Computed values

At the HSE06 + Boltzmann transport with a constant mean free path level, B2 ScAl (geometry optimized at the r²SCAN level) (remark: not checked against measurements) shows a transverse orbital magnetoresistance Δρ/ρ (averaged over three axes, with field times mean free path at 100 T nm) of 0.29 %, a transverse orbital magnetoresistance Δρ/ρ (averaged over three axes, with field times mean free path at 1000 T nm) of 26 %, a longitudinal orbital magnetoresistance Δρ/ρ (averaged over three axes, with field times mean free path at 100 T nm) of 0.005 % and a longitudinal orbital magnetoresistance Δρ/ρ (averaged over three axes, with field times mean free path at 1000 T nm) of 0.17 %.